Computed values

gaseous TiF2(OH)⁺, singlet, cation of: difluoro(hydroxo)titanium; ωB97X-D3(BJ); Ti-F distance (center to ligand) 1.705 Å; Ti-O distance 1.697 Å; F-Ti-F angle 115 degrees; F-Ti-O angle 114 degrees
intermediate in the gas-phase ligand metathesis AlF$_3$ + TiCl$_4$ → AlClF$_2$ + TiCl$_3$F, on the singlet surface, new bonds made with the old ones still present; ωB97X-D3(BJ); Ti-F distance (bond that the reaction forms) 2.06 Å; Ti-F Mayer bond order (bond that the reaction forms) 0.35
activated complex of the insertion TiF$_4$(g) + SiCl$_2$(g) → Ti(SiCl$_2$F)F$_3$(g), singlet pathway; ωB97X-D3(BJ); Ti-F distance (breaking bond) 1.88 Å; Ti-F Mayer bond order (breaking bond) 0.59; Ti-Si distance (forming bond) 2.69 Å; Ti-Si Mayer bond order (forming bond) 0.50; Si-F distance (forming bond) 2.16 Å; Si-F Mayer bond order (forming bond) 0.32
transition state for the gas-phase abstraction reaction TiF$_4$ + SiCl$_3$ → TiF$_3$ + SiCl$_3$F, along the doublet reaction coordinate; ωB97X-D3(BJ); Ti-F distance (breaking bond) 1.88 Å; Ti-F Mayer bond order (breaking bond) 0.60; Si-F distance (forming bond) 2.14 Å; Si-F Mayer bond order (forming bond) 0.34
gaseous TiF2(NH3), name: amminedifluorotitanium; ωB97X-D3(BJ); Ti-F distance (center to ligand) 1.841 Å; Ti-N distance 2.230 Å; F-Ti-F angle 152 degrees; smallest F-Ti-N angle 103 degrees; largest F-Ti-N angle 106 degrees
gas-phase reaction TiF$_4$ + H$_2$O$_2$ → Ti(OOH)F$_3$ + HF; ωB97X-D3(BJ); Ti-F distance (reacting bond in the first reactant) 1.74 Å; Ti-F Mayer bond order (reacting bond in the first reactant) 0.98; Hirshfeld charge on the Ti in the first reactant 0.84 e; H-O distance (reacting bond in the second reactant) 0.97 Å; H-O Mayer bond order (reacting bond in the second reactant) 0.98
MoF$_6$ + TiCl$_4$ → MoClF$_5$ + TiCl$_3$F TS (ligand exchange, gas phase), reaction step 2 of 2 on the singlet potential energy surface; ωB97X-D3(BJ); Ti-F distance (bond that the reaction forms) 1.97 Å; Ti-F Mayer bond order (bond that the reaction forms) 0.40
gaseous TiF2Cl2; PBE0-D3(BJ); Ti-F distance (centre to ligand) 1.734 Å; Ti-Cl distance (centre to ligand) 2.172 Å; intrinsic atomic orbital charge on the central Ti 1.50 e; Bader charge on the central Ti 2.28 e
gas-phase pre-insertion complex of TiF$_4$ and SiCl$_2$ leading to Ti(SiCl$_2$F)F$_3$, in the singlet electronic state; ωB97X-D3(BJ); Ti-F distance (bond that the reaction breaks) 2.15 Å; Ti-F Mayer bond order (bond that the reaction breaks) 0.28; Ti-Si distance (bond that the reaction forms) 3.29 Å; Ti-Si Mayer bond order (bond that the reaction forms) 0.03; Si-F distance (bond that the reaction forms) 1.73 Å; Si-F Mayer bond order (bond that the reaction forms) 0.74
pre-reactive complex for gas-phase ligand exchange between IrF$_6$ and TiCl$_4$ to form IrClF$_5$ and TiCl$_3$F, S = 3/2; ωB97X-D3(BJ); Ti-F distance (bond that the reaction forms) 1.98 Å; Ti-F Mayer bond order (bond that the reaction forms) 0.45
gaseous TiF4(NH3), name: amminetetrafluorotitanium; ωB97X-D3(BJ); Ti-F distance (center to ligand) 1.762 Å; Ti-N distance 2.305 Å; smallest F-Ti-F angle 99 degrees; largest F-Ti-F angle 118 degrees; smallest F-Ti-N angle 81 degrees; largest F-Ti-N angle 180 degrees
the reactant complex of the gas-phase abstraction TiF4 + H → TiF3 + HF, doublet; ωB97X-D3(BJ); Ti-F distance (bond that the reaction breaks) 1.74 Å; Ti-F Mayer bond order (bond that the reaction breaks) 0.98; H-F distance (bond that the reaction forms) 3.32 Å; H-F Mayer bond order (bond that the reaction forms) 0.00
IrF$_6$ + TiCl$_4$ → IrClF$_5$ + TiCl$_3$F TS (ligand exchange, gas phase), quartet path; ωB97X-D3(BJ); Ti-F distance (forming bond) 1.77 Å; Ti-F Mayer bond order (forming bond) 0.91
gaseous TiF(OH)⁺, doublet, cation of: fluoro(hydroxo)titanium; ωB97X-D3(BJ); Ti-F distance 1.740 Å; Ti-O distance 1.738 Å; F-Ti-O angle 139 degrees
gaseous TiF3(OH)⁻, doublet, anion of: trifluoro(hydroxo)titanium; ωB97X-D3(BJ); Ti-F distance (center to ligand) 1.877 Å; Ti-O distance 1.910 Å; smallest F-Ti-F angle 106 degrees; largest F-Ti-F angle 119 degrees; smallest F-Ti-O angle 104 degrees; largest F-Ti-O angle 119 degrees
gaseous TiF2Cl2⁺, doublet, cation of: dichlorodifluorotitanium; ωB97X-D3(BJ); Ti-F distance (center to ligand) 1.697 Å; Ti-Cl distance (center to ligand) 2.238 Å; Cl-Ti-Cl angle 73 degrees; Cl-Ti-F angle 116 degrees; F-Ti-F angle 114 degrees